Simulation summary

We ran r2SCAN on Sn5(PO4)6 in R-3 and found that its electron mass (in the ab plane) is 1.8 m_e and its electron mass (along c) is 1.0 m_e.
We ran r²SCAN+U on SrLa2Fe2O7 in I4/mmm and found that its electron mass (in the ab plane) is 13 m_e and its electron mass (along c) is 9.5 m_e.